Calculated properties

Ti$_2$WPt (#225), on the lattice of Ti2WCu
functional: LDA
D(E) averaged from about 0.2 eV below to about 0.2 eV above E$_F$: 0.339 states/eV per atom

Ru$_2$IrSi$_3$ (#123)
functional: r2SCAN-L
D(E) averaged from about 0.2 eV below to about 0.2 eV above E$_F$: 0.537 states/eV per atom